{"compound": "*CH2C(CH)O + *O → *CHC(CH)O + *OH on Ru(10-15)", "method": "optB88-vdW//rev-vdW-DF2", "remark": "not checked against measurements", "ΔE_rxn (species adsorbed separately) [eV]": 0.37}
{"compound": "amorphous SiO2 surface bearing 4.1 OH groups per nm²", "system": "reaction tBuCOOH → O2CtBu* + H* (by O-H scission, opening one of the surface's Si-O bonds; tBuCOOH = pivalic acid), A = 1.45 nm² per cell", "method": "optB88-vdW//r2SCAN+rVV10", "remark": "not checked against measurements; one patch of a glass that a learned potential made; the slab has a lower form", "ΔE_rxn (separated reactants → adsorbed products, surface annealed) [eV]": -0.76}
{"compound": "clean W(110) surface", "system": "reaction AlMe2(OiPr) → AlMe(OiPr)* + Me* (AlMe2(OiPr) = isopropoxodimethylaluminium) at a full inhibitor layer of acetic acid (bound by AcOH → C2H3O2* + ½ H2; 7.4 per nm²), less one molecule per cell,, A = 1.48 nm² per cell", "method": "optB88-vdW//r2SCAN+rVV10", "remark": "not checked against measurements; the inhibitors move aside, over an unknown barrier", "final-state energy with products adsorbed, relative to reactants at infinite separation [eV]": -0.60}
{"compound": "amorphous Al2O3 with 7.2 OH per nm²", "system": "reaction Ru(dmbd)(CO)3 → Ru(dmbd)(CO)2* + CO (Ru(dmbd)(CO)3 = tricarbonyl(2,3-dimethylbutadiene)ruthenium), 1.11 nm² cell", "method": "optB88-vdW//r2SCAN+rVV10", "remark": "not checked against measurements; one patch of a glass that a learned potential made; the slab has a lower form", "final-state energy with products adsorbed, relative to reactants at infinite separation [eV]": -0.09, "reaction energy between isolated reactants and isolated products [eV]": 0.14, "by-product desorption energy [eV]": 0.23}
{"compound": "TiBr2* → TiBr* + Br* on the Si-terminated C54-TiSi2(111) surface", "method": "optB88-vdW//rev-vdW-DF2", "remark": "this method puts whole depositions too far uphill", "ΔE_rxn (species adsorbed separately) [eV]": 0.17}
{"compound": "AlCl_ads + H_ads → Al_ads + HCl_ads on aluminum-terminated RuAl(100)", "method": "RPBE//rev-vdW-DF2", "remark": "this method puts whole depositions too far uphill", "ΔE_rxn (species adsorbed separately) [eV]": 1.58}
{"compound": "Cu2O(100) with 5.6 bridging OH/nm² (model of native copper oxide)", "system": "reaction Ru(chd)(CO)3 → C9H7O3Ru* + H* (by C-H scission; Ru(chd)(CO)3 = tricarbonyl(1,3-cyclohexadiene)ruthenium), A = 1.43 nm² per cell", "method": "r2SCAN+rVV10", "remark": "not checked against measurements", "ΔE_rxn (separated reactants → adsorbed products, surface annealed) [eV]": -0.46}
{"compound": "hydroxylated bixbyite In2O3(111) with 3.4×10¹⁴ cm⁻² bridging OH groups", "system": "reaction O-H* + MoO2Cl2 → O-MoO2Cl* + HCl (first ligand exchange), A = 1.78 nm² per surface cell", "method": "ωB97M-V//r2SCAN+rVV10", "remark": "not checked against measurements", "energy of the separated products relative to the separated reactants [eV]": -1.09, "ΔE_rxn from the separated reactants to the separated products, at the most favourable site found [eV]": -1.28, "product-complex energy relative to the separated reactants (products adsorbed, not yet desorbed) [eV]": -1.40, "product desorption energy [eV]": 0.31}
{"compound": "SiCl2N(CH3)2* → N(CH3)2* + SiCl2* on Si-terminated tetragonal MoSi2(112)", "method": "rev-vdW-DF2", "remark": "not checked against measurements", "ΔE_rxn (species adsorbed separately) [eV]": 0.25}
{"compound": "SiF2N(CH3)2_ad → SiFN(CH3)2_ad + F_ad on δ-Ni2Si (100) (Ni-terminated, axes b < a < c)", "method": "rev-vdW-DF2", "remark": "not checked against measurements", "ΔE_rxn (species adsorbed separately) [eV]": 0.67}
{"compound": "the reaction Rh(Me-amd)(CO)* → Rh(Me-amd)* + CO* on Rh(111)", "system": "Me-amd: N,N'-dimethylacetamidinate", "method": "r2SCAN+rVV10//rev-vdW-DF2", "remark": "this method puts whole depositions too far uphill; the slab's lower magnetic state isn't used", "ΔE_rxn (species adsorbed separately) [eV]": 0.64}
{"compound": "amorphous SiO2 with one OH group per six Si atoms (Si36O75H6 model)", "system": "reaction Si-OH + H2 → Si-H + H2O of one molecule with one Si-OH bond, one site selected for low TS energy, d(Si–O) = 1.62 Å, ∠Si–O–H = 118°, attacked Si with 4 O neighbors, leaving O with 1 H and 1 Si", "method": "r2SCAN on r2SCAN+rVV10 geometries", "remark": "the same calculation in r2SCAN+rVV10 missed its lab check on reaction energies; the glass is a bond-switching model", "ΔEr (free gas + empty glass → reacted glass + free gaseous byproduct, < 0 if favorable) [eV]": 1.12}
{"compound": "cleavage of adsorbed cyclo[CH(SiI2)CHCHCHCH] into adsorbed cyclopentadienyl and adsorbed SiI2 on the Si-terminated TaSi2(10-12) surface", "method": "r2SCAN+rVV10//rev-vdW-DF2", "remark": "not checked against measurements", "ΔE_rxn (species adsorbed separately) [eV]": 0.43}
{"compound": "reaction Ir(cod)(Cp)* → Ir(cyclo[CCH2CH2CHCHCH2CH2CH])(Cp)* + H* on Ir(211)", "system": "cod: 1,5-cyclooctadiene", "method": "r2SCAN+rVV10//rev-vdW-DF2", "remark": "this method puts whole depositions too far uphill", "ΔE_rxn (species adsorbed separately) [eV]": -3.57}
{"compound": "chlorinated monoclinic HfO2(-111), with 9.2 Cl per nm²", "system": "ligand transfer Cl* + Sn(acac)2 → acac* + SnCl(acac), which hands acac to a top Hf atom (originally bonded to 4 O and 3 Cl), 1.31 nm² cell", "method": "RPBE//r2SCAN+rVV10", "remark": "not checked against measurements; a far lower form of the product probably exists; includes the strain of a crowded layer", "ΔE (separated reactants → separated products) [eV]": 0.34, "final-state energy before desorption, relative to the separated reactants [eV]": 0.60, "E_des of the gaseous product [eV]": -0.26}
{"compound": "Mo(110) with 0.9 F per nm² on its terrace", "system": "etch step *MoOF2 + *F → MoOF3(g) (the Mo is an adatom, and takes F from the terrace), 1.12 nm² cell", "method": "rev-vdW-DF2//r2SCAN+rVV10", "remark": "not checked against measurements; a structure isn't fully relaxed", "ΔE_rxn (to adsorbed products) [eV]": 0.33, "energy change to the adsorbed product in its lowest-energy binding mode found [eV]": 0.12}